Computed values

BEEF-vdW run on CuGe2P3 (Imm2, #44), neutral copper vacancy defect (Vac_Cu), supercell of 30 atoms finished: density of states within about 0.4 eV of the Fermi level = 0.132 states/eV per atom
PET-MAD-S 1.6 (machine-learned potential) run on HgZn4SeTe4 (Cm, #8) finished: bulk modulus = 47 GPa
rev-vdW-DF2 run on TiPd2Sn, (110) slab, ≈9 Å thick, Pd → Pt substitution at the outermost Pd sites finished: work function = 4.6 eV
r²SCAN run on SrPd2Ge2 (I4/mmm, #139), (100) slab, film thickness 4.4 Å finished: mean distance to the nearest neighbour = 2.581 Å, distance between the film's outermost nuclei = 2.481 Å, shortest distance between two atoms = 2.474 Å
SevenNet-0 (machine-learned potential) run on SnF3 (Fm-3m), (001) surface, 8.7 Å film finished: surface energy = 0.1 J/m2
r²SCAN run on Sc8C3N (R-3m, #166), neutral nitrogen vacancy defect (Vac_N), supercell of 48 atoms finished: density of states within about 0.4 eV of the Fermi level = 0.623 states/eV per atom
MS1 run on Rb2PdI2Br4 (I4/mmm, #139), bromine-site selenium (Se_Br), site fraction 1/16 (remark: doubtful: it includes the strain energy of another functional's geometry) finished: substitution energy = 1.2 eV
rev-vdW-DF2 run on WMo2Se6 (Cm) finished: calculated smallest direct gap = 1.420 eV
HISS run on Si2CSn (Fmm2, #42), (100) slab, film thickness 12.8 Å finished: electron affinity = 3.8 eV
HSE run on FePt3 (P4/mmm, #123), platinum-site nickel (Ni_Pt) (site 2 of 2), site fraction 1/24 finished: density of states within about 0.4 eV of the Fermi level = 0.402 states/eV per atom, spin polarisation near the Fermi level = -5.02 %, largest spin moment on one atom = 3.925 μB
GGA-PBEsol run on Zr6Al2P (P-62m, #189) (remark: without LO-TO splitting) finished: highest zone-center phonon = 373 cm-1
GGA-PBEsol run on Sr5As3 (P6_3/mcm, #193) finished: density of states within about 0.4 eV of the Fermi level = 0.274 states/eV per atom
HSE run on ScFeAl2 (P4/mmm, #123), (110) slab, film thickness 6.2 Å finished: work function = 3.7 eV
GGA-PBEsol run on Be3Zn2CdSe3Te3 (P31m, #157) finished: density = 5.339 g/cm³, mean distance to the nearest neighbour = 2.347 Å, lattice constant a = 6.951 Å, lattice constant c = 6.615 Å, mean distance from Cd to its 4 nearest neighbours = 2.658 Å, mean distance from Zn to its 4 nearest neighbours = 2.478 Å
HSE run on Sc2Pd3Al (P-3m1, #164), (10-10) slab, film thickness 3.9 Å finished: work function = 3.6 eV
r²SCAN+SOC run on AuTlSb (Pna21), In substituting for Tl (site 2 of 2), 1 in 8 (remark: doubtful: it includes the strain energy of another functional's geometry) finished: substitution energy = -0.2 eV
r²SCAN run on RbTiSe2 (C2/c, #15), (001) slab, film thickness 11.0 Å finished: surface energy = 0.6 J/m2
BLYP run on Nb5Pt3O (P63/mcm) finished: density of states within about 0.4 eV of the Fermi level = 0.759 states/eV per atom
r²SCAN run on ScTeS (Cmcm, #63), tellurium-site iodine (I_Te), site fraction 1/12 finished: lattice constant a = 3.986 Å, lattice constant b = 14.71 Å, lattice constant c = 5.269 Å, mean distance from the doped site to its 4 nearest neighbours = 3.038 Å, change in volume per atom = 1.123 %
OFR2 run on HfMoSn2Se8 (C2/m, #12) (remark: not the ground state; doubtful: it includes the strain energy of another functional's geometry) finished: formation energy = -0.6 eV/atom
HSE run on Pb3SSe2 (P2_1/m, #11), (010) slab, film thickness 8.5 Å finished: mean distance to the nearest neighbour = 2.791 Å, distance between the film's outermost nuclei = 6.537 Å, shortest distance between two atoms = 2.727 Å
r²SCAN+SOC run on NbMo5 (C2/m, #12) finished: volume = 16 Å³/atom
DFT-LDA run on TiMoC (I4_1md, #109), (110) slab, film thickness 7.5 Å finished: work function = 3.9 eV
HISS run on Y2IrNi (Fm-3m, #225), yttrium-site zirconium (Zr_Y), site fraction 1/16 finished: density of states within about 0.4 eV of the Fermi level = 0.409 states/eV per atom